gaseous NiF(dmamp)⁺, doublet, cation of: (1-dimethylamino-2-methyl-2-propoxo)fluoronickel
functional: B2GP-PLYP-D3(BJ)//ωB97X-D3(BJ)
remark: spin-contaminated
electronic energy of the quartet relative to the doublet: 0.00 eV

pristine Rh(111), F atom (in F5Mo; bonded to Mo, and to Rh of the surface; F-Mo 2.04 Å, F-surface Rh 2.23 Å; one of 2 alike) of the adsorbed product of the step MoF6 → MoF5* + F*, surface coverage 1.01 nm⁻²
functional: RPBE ΔSCF on r²SCAN+rVV10 geometries
remark: not checked against measurements; the product may have lower forms
core-level F 1s binding-energy shift (relative to F bonded to Mo in gaseous MoF6, after adding the adsorbate-free surface's work function): -4.75 eV